Computed values

| compound | symmetry | system | functional | remark | log10 of the defect diffusivity in the basal plane in cm²/s at 300 °C |
|---|---|---|---|---|---|
| tetragonal Al$_3$Os$_2$ | I4/mmm | substitutional Os on the Al sublattice paired with a single Al vacancy | RPBE + transition-state theory with r2SCAN vibrations | the same calculation in r2SCAN missed its lab check on diffusion in compounds; its lowest form is Os vacancy plus 2 × Os on Al's site; uses lower magnetic states in which it wasn't relaxed | -15.5 |